Q: What does r2SCAN+rVV10 give for the ligand transfer Cl* + Zn(C2H5)2 → C2H5* + ZnCl(C2H5), which hands C2H5 to a top Pd atom (originally bonded to 4 Cl) on α-PdCl₂ (110) (cell area 1.55 nm²) (remark: not checked against measurements)?
A: The initial-state adsorption energy E_ads (negative values indicate binding) is -0.74 eV, the reaction energy from the separated reactants to the separated products is -0.29 eV, the reaction energy from the separated reactants to the adsorbed products, before desorption is -1.17 eV and the desorption energy of the gaseous reaction product is 0.87 eV.

Q: What does HSE06-D3(BJ)//r2SCAN+rVV10 give for the ligand transfer O* + POCl3 → O-POCl2* + Cl*, which hands Cl to a top Si atom (originally bonded to 4 O) on amorphous SiO2 with 1.4 free OH per nm² (1.45 nm² cell) (remark: not checked against measurements; one patch of a glass that a learned potential made; the site is in a strained three-membered ring; the surface is metastable, as it has a lower form)?
A: The initial-state adsorption energy E_ads (negative values indicate binding) is -0.97 eV and the product energy with respect to the separated reactants is -2.16 eV.

Q: What does RPBE//r2SCAN+rVV10 give for the reaction Si2H6(g) → SiH3* + SiH3* (dissociative adsorption; SiH3 goes to the In atom and SiH3 to the P atom) at two bonded surface atoms (bare In and bare P) on pristine (110) facet of InP (simulation cell of area 1.47 nm²) (remark: not checked against measurements)?
A: The initial-state adsorption energy ΔE_ads (negative if energetically favourable) is 0.20 eV and the energy change on forming the product from the separated reactants is -0.33 eV.

Q: What does rev-vdW-DF2//r2SCAN+rVV10 give for the reaction Si-H* + Zr(NEtMe)4 → Si-Zr(NEtMe)3* + HNEtMe (ligand exchange on a hydrogen-ended surface) on hydrogen-passivated Si(100)-2×1 surface with one H bonded to each dimer Si atom (simulation cell of area 1.18 nm²) (remark: not checked against measurements)?
A: The initial-state adsorption energy ΔE_ads (negative if energetically favourable) is -0.83 eV, the reaction energy from separated reactants to separated products is -0.29 eV, the ΔE_rxn (separated reactants → separated products, best site found) is -0.40 eV, the reaction energy from isolated reactants to adsorbed products (before desorption) is -0.60 eV and the ΔE for desorption of the volatile product is 0.32 eV.

Task: estimate the rev-vdW-DF2//r2SCAN+rVV10 result for the reaction O-H* + SiH3Me → O-SiH2Me* + H2 (first ligand exchange) on α-Al₂O₃(0001) bearing 15.3 bridging OH per nm² (hydroxylated) (simulation cell of area 1.37 nm²) (remark: not checked against measurements).
Answer: initial-state adsorption energy ΔE_ads (negative if energetically favourable) -0.35 eV, reaction energy from separated reactants to separated products -0.74 eV, ΔE_rxn (separated reactants → separated products, best site found) -1.02 eV, reaction energy from isolated reactants to adsorbed products (before desorption) -0.84 eV and ΔE for desorption of the volatile product 0.10 eV

Q: What does HSE06-D3(BJ)//r2SCAN+rVV10 give for the etch step (*N)2(*NH)SiH + HCl(g) → (*N)2(*NH)SiCl + H2(g) (HCl replacing H) on (0001)-oriented β-Si₃N₄ covered by NH₂ and NH species at respective areal densities of 6.0 and 6.0 per nm² (in-plane cell area of 1.50 nm²) (remark: not checked against measurements; a proton is already shared or passed in the adsorbed state)?
A: The binding energy of the reactant to the surface (negative if bound) is -1.16 eV.

Task: estimate the HSE06-D3(BJ)//r2SCAN+rVV10 result for the ligand transfer O* + SiF4 → O-SiF3* + F*, which hands F to a top Zr atom (originally bonded to 6 O) on clean monoclinic ZrO₂(1̄11) surface (cell area 1.33 nm²) (remark: not checked against measurements).
Answer: initial-state adsorption energy E_ads (negative values indicate binding) -1.97 eV and product energy with respect to the separated reactants -2.13 eV

Task: estimate the r2SCAN+rVV10 result for the reaction Al(CH3)3(g) → Al(CH3)2* + CH3* (dissociative adsorption; Al(CH3)2 goes to the In rest atom and CH3 to the In adatom) at an adatom and the nearest rest atom (bare In and bare In) on InN(0001)-(2×2)-In_ad, clean surface (surface supercell of 1.30 nm²) (remark: not checked against measurements).
Answer: binding energy before reaction (negative if bound) -1.29 eV and E_rxn (product vs. separated reactants) -1.02 eV

Q: What does r2SCAN+rVV10 give for the etch step COF2(g) → CO (on 1 C) + 2 F (each on 1 Si) (COF2 breaking its C-F bond) on 4H-SiC(112̄0), bare (cell area 1.07 nm²) (remark: not checked against measurements)?
A: The initial-state adsorption energy E_ads (negative values indicate binding) is -0.38 eV and the product energy with respect to the separated reactants is -5.03 eV.

Task: estimate the RPBE//r2SCAN+rVV10 result for the reaction O-H* + Ta(NMe2)5 → O-Ta(NMe2)4* + HNMe2 (first ligand exchange) on hydroxylated β-Ga₂O₃ substrate, (010) face, OH site density 5.8 nm^-2 (terminal) and 5.8 nm^-2 (bridging) (surface supercell of 1.37 nm²) (remark: not checked against measurements).
Answer: binding energy before reaction (negative if bound) 1.05 eV and reaction energy ΔE, separated reactants → separated products, at the most favorable site found 0.09 eV

Task: estimate the HSE06-D3(BJ)//r2SCAN+rVV10 result for the ligand transfer F* + B(CH3)3 → CH3* + BF(CH3)2, which hands CH3 to a top Zr atom (originally bonded to 6 F) on beta-ZrF₄ (100) (cell area 1.54 nm²) (remark: not checked against measurements).
Answer: initial-state adsorption energy E_ads (negative values indicate binding) -0.31 eV, reaction energy from the separated reactants to the separated products 0.71 eV, reaction energy from the separated reactants to the adsorbed products, before desorption -0.02 eV and desorption energy of the gaseous reaction product 0.74 eV

Task: estimate the HSE06-D3(BJ)//r2SCAN+rVV10 result for the ligand transfer F* + TiCl4 → Cl* + TiFCl3, which hands Cl to a top Mg atom (originally bonded to 5 F) on (110)-oriented MgF₂ surface (cell area 1.58 nm²) (remark: not checked against measurements).
Answer: initial-state adsorption energy E_ads (negative values indicate binding) -1.49 eV

Task: estimate the HSE06-D3(BJ)//r2SCAN+rVV10 result for the reaction S-H* + SiH3(NiPr2) → S-SiH3* + HNiPr2 (first ligand exchange) on zinc-blende ZnS(110), with one H2S for each top Zn, a third of them split into SH and H (1.22 nm² cell) (remark: not checked against measurements; the reference surface relaxed to a lower form).
Answer: binding energy before reaction (negative if bound) -0.54 eV, reaction energy from separated reactants to separated products 0.38 eV, reaction energy ΔE, separated reactants → separated products, at the most favorable site found -0.50 eV, reaction energy from separated reactants to adsorbed products, before desorption -0.85 eV and energy cost of desorbing the gaseous product from the surface 1.22 eV

Q: What does rev-vdW-DF2//r2SCAN+rVV10 give for the ligand transfer F* + Zn(CH3)2 → CH3* + ZnF(CH3), which hands CH3 to a top In atom (originally bonded to 3 O and 3 F) on fluorinated bixbyite In2O3(111), with 3.4 F per nm² (1.78 nm² cell) (remark: not checked against measurements; the reagent may bind far more strongly at the surface's O)?
A: The initial-state adsorption energy E_ads (negative values indicate binding) is -0.56 eV.

Q: What does RPBE//r2SCAN+rVV10 give for the reaction Si(SiH3)4(g) → Si(SiH3)3* + SiH3* (dissociative adsorption; Si(SiH3)3 goes to the Ge adatom and SiH3 to the Ge rest atom) at an adatom and the nearest rest atom (bare Ge and bare Ge) on clean Ge(111) 2×2 surface with Ge adatoms (surface supercell of 1.66 nm²) (remark: not checked against measurements)?
A: The binding energy before reaction (negative if bound) is 0.38 eV and the E_rxn (product vs. separated reactants) is -0.46 eV.

Task: estimate the HSE06-D3(BJ)//r2SCAN+rVV10 with a ωB97M-V cluster correction result for the etch step (*Ge)(*Si)(*SiH)GeH + HF(g) → (*Ge)(*Si)GeHF + *SiH2 (HF breaking the Ge-Si dimer bond) on Si₀.₅Ge₀.₅(100)(2×1) with two H per dimer (one on each atom) (reactive Ge (initial bond lengths to H, Si, Si, Ge of 1.54, 2.40, 2.46, 2.44 Å), scission of the 2.46 Å bond, 1.22 nm² supercell) (remark: not checked against measurements; one random arrangement of the alloy).
Answer: binding energy of the reactant to the surface (negative if bound) -0.20 eV and energy of reaction (infinitely separated reactants to product) -0.48 eV

Q: What does ωB97M-V//r2SCAN+rVV10 give for the reaction N2H4 → NHNH2* + H* (dissociative adsorption) on bare InAs(110) (1.57 nm² cell) (remark: not checked against measurements)?
A: The binding energy before reaction (negative if bound) is -1.24 eV, the E_rxn (product vs. separated reactants) is 0.63 eV and the E(product, best site found) − E(separated reactants) is -0.29 eV.

Task: estimate the r2SCAN+rVV10 result for the ligand transfer F* + B(OCH3)3 → OCH3* + BF(OCH3)2, which hands OCH3 to a top Zn atom (originally bonded to 4 F and 1 O) on fluorinated (101̄0)-oriented wurtzite ZnO, fluorine areal density 11.9×10¹⁴ cm⁻² (cell area 1.34 nm²) (remark: not checked against measurements; the surface is metastable, as it has a lower form).
Answer: initial-state adsorption energy E_ads (negative values indicate binding) -1.55 eV, reaction energy from the separated reactants to the separated products -0.21 eV, reaction energy from the separated reactants to the adsorbed products, before desorption -0.71 eV and desorption energy of the gaseous reaction product 0.50 eV

Q: What does RPBE//r2SCAN+rVV10 give for the etch step CH2F2(g) → CH2F (on 1 O and 1 Sn) + F (on 1 Sn) (CH2F2 breaking its C-F bond) on bare (110) surface of rutile SnO₂ (in-plane cell area of 1.29 nm²) (remark: not checked against measurements; sensitive to the slab's thickness)?
A: The binding energy of the reactant to the surface (negative if bound) is -0.02 eV and the energy of reaction (infinitely separated reactants to product) is -1.19 eV.

Q: What does HSE06-D3(BJ)//r2SCAN+rVV10 give for the reaction O-AlMeCl* + H2O → O-AlCl(OH)* + CH4 (co-reactant's ligand exchange; following O-H* + AlMe2Cl → O-AlMeCl* + CH4; the grafted Al is bonded to two O and one OH of the surface) on hydroxylated monoclinic HfO₂(001), with 7.6 bridging OH per nm² (simulation cell of area 1.06 nm²) (remark: not checked against measurements)?
A: The initial-state adsorption energy ΔE_ads (negative if energetically favourable) is -1.02 eV, the reaction energy from separated reactants to separated products is -1.47 eV, the ΔE_rxn (separated reactants → separated products, best site found) is -1.88 eV, the reaction energy from isolated reactants to adsorbed products (before desorption) is -1.75 eV and the ΔE for desorption of the volatile product is 0.28 eV.

Task: estimate the rev-vdW-DF2//r2SCAN+rVV10 result for the ligand transfer F* + GaCl3 → Cl* + GaFCl2, which hands Cl to a top Zn atom (originally bonded to 5 F) on (110)-oriented ZnF₂ surface (cell area 1.65 nm²) (remark: not checked against measurements).
Answer: initial-state adsorption energy E_ads (negative values indicate binding) -1.63 eV and reaction energy from the separated reactants to the separated products 0.05 eV

Task: estimate the RPBE//r2SCAN+rVV10 result for the reaction Ga(CH3)3(g) + NH2* → NH(Ga(CH3)2)* + CH4(g) (exchange with a surface group; the two bonds swap partners) at a surface Al atom on otherwise bare AlN(101̄0) (next to an H-covered N atom, in-plane cell area 1.23 nm²) (remark: not checked against measurements; the reference surface relaxed to a lower form; the surface rearranged as it relaxed).
Answer: binding energy before reaction (negative if bound) -0.29 eV

Task: estimate the RPBE//r2SCAN+rVV10 result for the ligand transfer F* + CH3COOH → CH3COO* + HF, which hands CH3COO to a top Li atom (originally bonded to 5 F) on (100)-oriented LiF surface (cell area 1.18 nm²) (remark: not checked against measurements).
Answer: initial-state adsorption energy E_ads (negative values indicate binding) -0.16 eV

Task: estimate the RPBE//r2SCAN+rVV10 result for the reaction N-H* + Sn(NMe2)4 → N-Sn(NMe2)3* + HNMe2 (first ligand exchange) on TiN(111), with a full layer of NH in the places of the next N (0.93 nm² cell) (remark: not checked against measurements; a structure isn't fully relaxed).
Answer: binding energy before reaction (negative if bound) 0.68 eV